We ran r2SCAN+rVV10 on Mo3WSe2S6 (space group P3m1) and found that its average Bader volume per W atom is 12.9 Å3, its average Bader volume per Mo atom is 12.8 Å3, its average Bader volume per Se atom is 22.9 Å3 and its average Bader volume per S atom is 21.2 Å3.

We ran r2SCAN+rVV10 on K6Br5Cl (space group C2/m) and found that its average Bader volume per K atom is 21.8 Å3, its average Bader volume per Br atom is 47.5 Å3 and its average Bader volume per Cl atom is 41.4 Å3.

When PtHfMg2 (space group F-43m) is calculated with DFT (r2SCAN), the average Bader volume per Mg atom is 6.0 Å3, the average Bader volume per Hf atom is 17.5 Å3 and the average Bader volume per Pt atom is 41.2 Å3.

When Pd4GeSe8 (space group R-3m) is calculated with DFT (r2SCAN), the average Bader volume per Pd atom is 15.9 Å3, the average Bader volume per Ge atom is 15.5 Å3 and the average Bader volume per Se atom is 26.2 Å3.

We ran r2SCAN+rVV10 on C18H18N2 (space group P-1) and found that its average Bader volume per C atom is 11.0 Å3, its average Bader volume per H atom is 6.2 Å3 and its average Bader volume per N atom is 16.5 Å3.

When Tl4Y3Li (space group R-3m) is calculated with DFT (r2SCAN), the average Bader volume per Li atom is 4.3 Å3, the average Bader volume per Y atom is 18.1 Å3 and the average Bader volume per Tl atom is 37.0 Å3.

When Ga7InBa2 (space group P-4m2) is calculated with DFT (r2SCAN), the average Bader volume per Ba atom is 26.5 Å3, the average Bader volume per In atom is 24.9 Å3 and the average Bader volume per Ga atom is 22.1 Å3.

We ran r2SCAN+rVV10 on FrCuCm2S4 (space group Cmcm) and found that its average Bader volume per Fr atom is 36.2 Å3, its average Bader volume per Cu atom is 13.5 Å3, its ⟨V_Bader⟩(Cm) is 20.0 Å3 and its average Bader volume per S atom is 28.3 Å3.

When Ir2Ni5V2 (space group P-1) is calculated with DFT (r2SCAN), the average Bader volume per V atom is 9.2 Å3, the average Bader volume per Ni atom is 11.1 Å3 and the average Bader volume per Ir atom is 16.7 Å3.

We ran DFT (r2SCAN) on Zn2Ca2Ge (space group C2/m) and found that its average Bader volume per Ca atom is 15.3 Å3, its average Bader volume per Zn atom is 26.3 Å3 and its average Bader volume per Ge atom is 29.6 Å3.

We ran r2SCAN+rVV10 on CeBa3Te7 (space group Imm2) and found that its average Bader volume per Ba atom is 28.8 Å3, its average Bader volume per Ce atom is 20.8 Å3 and its average Bader volume per Te atom is 44.0 Å3.

We ran r2SCAN+rVV10 on SnO (space group Cmce) and found that its average Bader volume per Sn atom is 22.2 Å3 and its average Bader volume per O atom is 13.1 Å3.